Computed values

We ran r2SCAN+rVV10 on Gd/Ta co-substituted Pca2₁ Hf<sub>0.5</sub>Zr<sub>0.5</sub>O<sub>2</sub> (Gd on 3.12% of cation sites, Ta on 3.12% of cation sites) (stress-free, one quasi-random Hf15Zr15GdTaO64 cell, single domain, axis 1 the long one and 3 along the polarization as counted from fluorite) (remark: not checked against measurements) and found that its piezoelectric constant e<sub>33</sub> is -1.59 C/m², its piezoelectric constant e<sub>31</sub> is -1.75 C/m², its piezoelectric constant e<sub>32</sub> is -1.68 C/m², its piezoelectric constant e<sub>15</sub> is -0.26 C/m² and its piezoelectric constant e<sub>24</sub> is 0.70 C/m².
We ran HSE06 on wurtzite Al<sub>0.75</sub>Sc<sub>0.25</sub>N co-doped with 4.17% C and 4.17% O on the anion sublattice (stress-free, one quasi-random Al36Sc12C2N44O2 cell, single domain) (remark: not checked against measurements) and found that its piezoelectric constant e<sub>33</sub> is 2.52 C/m², its piezoelectric constant e<sub>31</sub> is -0.80 C/m², its piezoelectric constant e<sub>15</sub> is -0.24 C/m² and its thin-film piezoelectric stress constant e31,f (clamped) is -2.17 C/m².
When (Zn, Zr)-codoped w-AlN with Zn on 16.7% and Zr on 16.7% of cation sites ((0001) film at +2% biaxial strain, one quasi-random Al32Zn8Zr8N48 cell, single domain) is calculated with r2SCAN+rVV10 (remark: not checked against measurements), the piezoelectric constant e<sub>33</sub> is 2.65 C/m², the piezoelectric constant e<sub>31</sub> is -0.55 C/m², the piezoelectric constant e<sub>15</sub> is -0.18 C/m² and the thin-film piezoelectric stress constant e31,f (clamped) is -1.94 C/m².
We ran LDA on Pca2₁ ZrO<sub>2</sub> with 6.25% Ge on the cation sites ((001) film at 0% biaxial strain, one quasi-random Zr30Ge2O64 cell, single domain, axis 1 the long one and 3 along the polarization as counted from fluorite) (remark: not checked against measurements) and found that its piezoelectric constant e<sub>33</sub> is -1.95 C/m², its piezoelectric constant e<sub>31</sub> is -1.67 C/m², its piezoelectric constant e<sub>32</sub> is -2.01 C/m², its piezoelectric constant e<sub>15</sub> is -0.24 C/m² and its piezoelectric constant e<sub>24</sub> is 0.96 C/m².
We ran r2SCAN+rVV10 on Pca2₁ ZrO<sub>2</sub> with 6.25% Ce on the cation sites (stress-free, one quasi-random Zr30Ce2O64 cell, single domain, axis 1 the long one and 3 along the polarization as counted from fluorite) (remark: not checked against measurements) and found that its piezoelectric constant e<sub>33</sub> is -1.78 C/m², its piezoelectric constant e<sub>31</sub> is -1.63 C/m², its piezoelectric constant e<sub>32</sub> is -1.93 C/m², its piezoelectric constant e<sub>15</sub> is -0.22 C/m² and its piezoelectric constant e<sub>24</sub> is 0.73 C/m².
We ran r2SCAN on charge-compensated Y/Gd co-doped polar orthorhombic Hf<sub>0.5</sub>Zr<sub>0.5</sub>O<sub>2</sub> (Pca2_1) with Y on 3.12% and Gd on 3.12% of cation sites and vacancies on 1.56% of O sites (stress-free, one quasi-random Hf15Zr15YGdO63 cell, single domain, axis 1 the long one and 3 along the polarization as counted from fluorite) (remark: not checked against measurements) and found that its piezoelectric constant e<sub>33</sub> is -1.32 C/m², its piezoelectric constant e<sub>31</sub> is -1.58 C/m², its piezoelectric constant e<sub>32</sub> is -1.60 C/m², its piezoelectric constant e<sub>15</sub> is -0.25 C/m² and its piezoelectric constant e<sub>24</sub> is 0.63 C/m².
We ran PBEsol on Bi-doped polar orthorhombic HfO<sub>2</sub> (Pca2₁) with Bi on 12.5% of cation sites and charge-compensating vacancies on 3.12% of O sites (stress-free, one quasi-random Hf28Bi4O62 cell, single domain, axis 1 the long one and 3 along the polarization as counted from fluorite) (remark: not checked against measurements) and found that its piezoelectric constant e<sub>33</sub> is -1.41 C/m², its piezoelectric constant e<sub>31</sub> is -1.79 C/m², its piezoelectric constant e<sub>32</sub> is -1.56 C/m², its piezoelectric constant e<sub>15</sub> is -0.46 C/m² and its piezoelectric constant e<sub>24</sub> is 0.61 C/m².
When oxygen-deficient ferroelectric o-phase HfO<sub>2</sub> (Pca2_1), uncompensated, O-site vacancy fraction 4.69% (stress-free, Hf32O61 cell, single domain, axis 1 the long one and 3 along the polarization as counted from fluorite) is calculated with LDA (remark: not checked against measurements), the piezoelectric constant e<sub>33</sub> is -1.95 C/m², the piezoelectric constant e<sub>31</sub> is -1.12 C/m², the piezoelectric constant e<sub>32</sub> is -1.37 C/m², the piezoelectric constant e<sub>15</sub> is -0.09 C/m² and the piezoelectric constant e<sub>24</sub> is 0.74 C/m².
When wurtzite-structure AlN with 16.7% of its cation sites occupied by Gd ((0001) film at -1% biaxial strain, one quasi-random Al40Gd8N48 cell, single domain) is calculated with PBEsol (remark: not checked against measurements), the piezoelectric constant e<sub>33</sub> is 1.49 C/m², the piezoelectric constant e<sub>31</sub> is -0.75 C/m², the piezoelectric constant e<sub>15</sub> is -0.50 C/m² and the thin-film piezoelectric stress constant e31,f (clamped) is -1.34 C/m².
We ran r2SCAN on wurtzite Al0.67Sc0.33N with Si on 8.33% of the cation sites and C on 8.33% of the anion sites (stress-free, one quasi-random Al28Sc16Si4C4N44 cell, single domain) (remark: not checked against measurements) and found that its piezoelectric constant e<sub>33</sub> is 2.69 C/m², its piezoelectric constant e<sub>31</sub> is -0.76 C/m², its piezoelectric constant e<sub>15</sub> is -0.21 C/m² and its thin-film piezoelectric stress constant e31,f (clamped) is -2.38 C/m².
When wurtzite-structure Al<sub>0.67</sub>Sc<sub>0.33</sub>N with 16.7% of its cation sites occupied by Ga ((0001) film at -2% biaxial strain, one quasi-random Al24Sc16Ga8N48 cell, single domain) is calculated with PBEsol (remark: not checked against measurements), the piezoelectric constant e<sub>33</sub> is 1.66 C/m², the piezoelectric constant e<sub>31</sub> is -0.75 C/m², the piezoelectric constant e<sub>15</sub> is -0.40 C/m² and the thin-film piezoelectric stress constant e31,f (clamped) is -1.63 C/m².
We ran LDA on the polar o-phase of Hf<sub>0.5</sub>Zr<sub>0.5</sub>O<sub>2</sub> (Pca2₁) ((011) film at -3% biaxial strain, one quasi-random Hf16Zr16O64 cell, single domain, axis 1 the long one and 3 along the polarization as counted from fluorite) (remark: not checked against measurements) and found that its piezoelectric constant e<sub>33</sub> is -2.10 C/m², its piezoelectric constant e<sub>31</sub> is -0.60 C/m², its piezoelectric constant e<sub>32</sub> is -1.39 C/m², its piezoelectric constant e<sub>15</sub> is 0.08 C/m² and its piezoelectric constant e<sub>24</sub> is 1.09 C/m².
We ran LDA on Pca2₁ ZrO<sub>2</sub> with 6.25% Ti on the cation sites ((001) film at 0% biaxial strain, one quasi-random Zr30Ti2O64 cell, single domain, axis 1 the long one and 3 along the polarization as counted from fluorite) (remark: not checked against measurements) and found that its piezoelectric constant e<sub>33</sub> is -1.94 C/m², its piezoelectric constant e<sub>31</sub> is -1.70 C/m², its piezoelectric constant e<sub>32</sub> is -1.99 C/m², its piezoelectric constant e<sub>15</sub> is -0.31 C/m² and its piezoelectric constant e<sub>24</sub> is 0.81 C/m².
We ran r2SCAN on wurtzite-structure AlN with 66.7% of its cation sites occupied by Ga (stress-free, one quasi-random Ga32Al16N48 cell, single domain) (remark: not checked against measurements) and found that its piezoelectric constant e<sub>33</sub> is 0.91 C/m², its piezoelectric constant e<sub>31</sub> is -0.46 C/m², its piezoelectric constant e<sub>15</sub> is -0.31 C/m² and its thin-film piezoelectric stress constant e31,f (clamped) is -0.68 C/m².
When Sr-doped polar orthorhombic HfO<sub>2</sub> (Pca2₁) with Sr on 6.25% of cation sites, compensating vacancies on 3.12% of O sites, and the dopants filling adjacent cation planes normal to b in turn (stress-free, Hf30Sr2O62 cell, single domain, axis 1 the long one and 3 along the polarization as counted from fluorite) is calculated with r2SCAN (remark: not checked against measurements), the piezoelectric constant e<sub>33</sub> is -1.31 C/m², the piezoelectric constant e<sub>31</sub> is -2.19 C/m², the piezoelectric constant e<sub>32</sub> is -1.54 C/m², the piezoelectric constant e<sub>15</sub> is -0.62 C/m² and the piezoelectric constant e<sub>24</sub> is 0.33 C/m².
When Er-doped polar orthorhombic Hf<sub>0.5</sub>Zr<sub>0.5</sub>O<sub>2</sub> (Pca2₁) with Er on 12.5% of cation sites and charge-compensating vacancies on 3.12% of O sites (stress-free, one quasi-random Hf14Zr14Er4O62 cell, single domain, axis 1 the long one and 3 along the polarization as counted from fluorite) is calculated with r2SCAN+rVV10 (remark: not checked against measurements; functionals disagree widely), the piezoelectric constant e<sub>33</sub> is -0.71 C/m².
When the polar o-phase of HfO<sub>2</sub> (Pca2₁) ((001) film at +3% biaxial strain, single domain, axis 1 the long one and 3 along the polarization as counted from fluorite) is calculated with LDA (remark: not checked against measurements), the piezoelectric constant e<sub>33</sub> is -2.35 C/m², the piezoelectric constant e<sub>31</sub> is -3.04 C/m², the piezoelectric constant e<sub>32</sub> is -1.87 C/m², the piezoelectric constant e<sub>15</sub> is -0.63 C/m² and the piezoelectric constant e<sub>24</sub> is 0.44 C/m².
When wurtzite-structure ZnO with 50% of its cation sites occupied by Mg (stress-free, one quasi-random Zn24Mg24O48 cell, single domain) is calculated with r2SCAN (remark: not checked against measurements), the piezoelectric constant e<sub>33</sub> is 1.48 C/m², the piezoelectric constant e<sub>31</sub> is -0.64 C/m², the piezoelectric constant e<sub>15</sub> is -0.45 C/m² and the thin-film piezoelectric stress constant e31,f (clamped) is -1.46 C/m².
When wurtzite-structure ZnO with 8.33% of its cation sites occupied by Ca ((0001) film at -3% biaxial strain, one quasi-random Zn44Ca4O48 cell, single domain) is calculated with r2SCAN+rVV10 (remark: not checked against measurements), the piezoelectric constant e<sub>33</sub> is 1.02 C/m², the piezoelectric constant e<sub>31</sub> is -0.80 C/m², the piezoelectric constant e<sub>15</sub> is -0.66 C/m² and the thin-film piezoelectric stress constant e31,f (clamped) is -1.32 C/m².
When Ca-doped polar orthorhombic ZrO<sub>2</sub> (Pca2₁) with Ca on 3.12% of cation sites and charge-compensating vacancies on 1.56% of O sites (stress-free, one quasi-random Zr31CaO63 cell, single domain, axis 1 the long one and 3 along the polarization as counted from fluorite) is calculated with r2SCAN (remark: not checked against measurements), the piezoelectric constant e<sub>33</sub> is -1.29 C/m², the piezoelectric constant e<sub>31</sub> is -1.59 C/m², the piezoelectric constant e<sub>32</sub> is -1.83 C/m², the piezoelectric constant e<sub>15</sub> is -0.26 C/m² and the piezoelectric constant e<sub>24</sub> is 0.69 C/m².
When (Zn, Zr)-codoped w-GaN with Zn on 16.7% and Zr on 16.7% of cation sites (stress-free, one quasi-random Ga32Zn8Zr8N48 cell, single domain) is calculated with r2SCAN (remark: not checked against measurements), the piezoelectric constant e<sub>33</sub> is 1.66 C/m², the piezoelectric constant e<sub>31</sub> is -0.49 C/m², the piezoelectric constant e<sub>15</sub> is -0.26 C/m² and the thin-film piezoelectric stress constant e31,f (clamped) is -1.19 C/m².
When In-doped polar orthorhombic HfO<sub>2</sub> (Pca2₁) with In on 18.8% of cation sites and charge-compensating vacancies on 4.69% of O sites (stress-free, one quasi-random Hf26In6O61 cell, single domain, axis 1 the long one and 3 along the polarization as counted from fluorite) is calculated with LDA (remark: not checked against measurements; the polar phase is strongly distorted; functionals disagree widely), the piezoelectric constant e<sub>33</sub> is 0.58 C/m².
When wurtzite-structure AlN with 4.17% of its cation sites occupied by Y (stress-free, one quasi-random Al46Y2N48 cell, single domain) is calculated with r2SCAN (remark: not checked against measurements), the piezoelectric constant e<sub>33</sub> is 1.54 C/m², the piezoelectric constant e<sub>31</sub> is -0.60 C/m², the piezoelectric constant e<sub>15</sub> is -0.33 C/m² and the thin-film piezoelectric stress constant e31,f (clamped) is -1.08 C/m².
When wz-Al<sub>0.75</sub>Sc<sub>0.25</sub>N with Zr and compensating vacancies on 6.25% and 2.08% of the cation lattice sites, respectively (stress-free, one quasi-random Al32Sc12Zr3N48 cell, single domain) is calculated with HSE06 (remark: not checked against measurements), the piezoelectric constant e<sub>33</sub> is 2.75 C/m², the piezoelectric constant e<sub>31</sub> is -0.65 C/m², the piezoelectric constant e<sub>15</sub> is -0.21 C/m² and the thin-film piezoelectric stress constant e31,f (clamped) is -2.28 C/m².
We ran LDA on Y/Nb co-substituted Pca2₁ ZrO<sub>2</sub> (Y on 6.25% of cation sites, Nb on 6.25% of cation sites) ((001) film at 0% biaxial strain, one quasi-random Zr28Y2Nb2O64 cell, single domain, axis 1 the long one and 3 along the polarization as counted from fluorite) (remark: not checked against measurements) and found that its piezoelectric constant e<sub>33</sub> is -1.83 C/m², its piezoelectric constant e<sub>31</sub> is -1.29 C/m², its piezoelectric constant e<sub>32</sub> is -1.72 C/m², its piezoelectric constant e<sub>15</sub> is -0.18 C/m² and its piezoelectric constant e<sub>24</sub> is 0.83 C/m².
When wurtzite Zn<sub>0.67</sub>Mg<sub>0.33</sub>O with substitutional Li on 8.33% of cations, charge-compensated by O vacancies on 4.17% of the O sublattice (stress-free, one quasi-random Zn28Mg16Li4O46 cell, single domain) is calculated with LDA (remark: not checked against measurements), the piezoelectric constant e<sub>33</sub> is 1.45 C/m², the piezoelectric constant e<sub>31</sub> is -0.57 C/m², the piezoelectric constant e<sub>15</sub> is -0.45 C/m² and the thin-film piezoelectric stress constant e31,f (clamped) is -1.39 C/m².
We ran PBEsol on wurtzite GaN with La on 16.7% of the cation sites ((0001) film at -3% biaxial strain, one quasi-random Ga40La8N48 cell, single domain) (remark: not checked against measurements) and found that its piezoelectric constant e<sub>33</sub> is 0.50 C/m², its piezoelectric constant e<sub>31</sub> is -0.75 C/m², its piezoelectric constant e<sub>15</sub> is -0.65 C/m² and its thin-film piezoelectric stress constant e31,f (clamped) is -0.93 C/m².
We ran PBEsol on wurtzite GaN with Sr on 12.5% of the cation sites and Zr on 12.5% of the cation sites (stress-free, one quasi-random Ga36Sr6Zr6N48 cell, single domain) (remark: not checked against measurements) and found that its piezoelectric constant e<sub>33</sub> is 0.98 C/m², its piezoelectric constant e<sub>31</sub> is -0.45 C/m², its piezoelectric constant e<sub>15</sub> is -0.30 C/m² and its thin-film piezoelectric stress constant e31,f (clamped) is -0.86 C/m².
When wurtzite-structure AlN with 8.33% of its cation sites occupied by Gd ((0001) film at -1% biaxial strain, one quasi-random Al44Gd4N48 cell, single domain) is calculated with PBEsol (remark: not checked against measurements), the piezoelectric constant e<sub>33</sub> is 1.50 C/m², the piezoelectric constant e<sub>31</sub> is -0.71 C/m², the piezoelectric constant e<sub>15</sub> is -0.44 C/m² and the thin-film piezoelectric stress constant e31,f (clamped) is -1.24 C/m².
When (Li, B)-codoped w-ZnO with Li on 25% and B on 25% of cation sites (stress-free, one quasi-random Zn24Li12B12O48 cell, single domain) is calculated with PBEsol (remark: not checked against measurements), the piezoelectric constant e<sub>33</sub> is 0.83 C/m², the piezoelectric constant e<sub>31</sub> is -0.71 C/m², the piezoelectric constant e<sub>15</sub> is -0.34 C/m² and the thin-film piezoelectric stress constant e31,f (clamped) is -1.11 C/m².
We ran r2SCAN+rVV10 on wurtzite GaN with Sc on 50% of the cation sites ((0001) film at +3% biaxial strain, one quasi-random Ga24Sc24N48 cell, single domain) (remark: not checked against measurements) and found that its piezoelectric constant e<sub>33</sub> is 4.26 C/m², its piezoelectric constant e<sub>31</sub> is -0.65 C/m², its piezoelectric constant e<sub>15</sub> is -0.06 C/m² and its thin-film piezoelectric stress constant e31,f (clamped) is -4.78 C/m².
When Y/Nb co-substituted Pca2₁ HfO<sub>2</sub> (Y on 3.12% of cation sites, Nb on 3.12% of cation sites) (stress-free, one quasi-random Hf30YNbO64 cell, single domain, axis 1 the long one and 3 along the polarization as counted from fluorite) is calculated with r2SCAN+rVV10 (remark: not checked against measurements), the piezoelectric constant e<sub>33</sub> is -1.42 C/m², the piezoelectric constant e<sub>31</sub> is -1.68 C/m², the piezoelectric constant e<sub>32</sub> is -1.49 C/m², the piezoelectric constant e<sub>15</sub> is -0.24 C/m² and the piezoelectric constant e<sub>24</sub> is 0.67 C/m².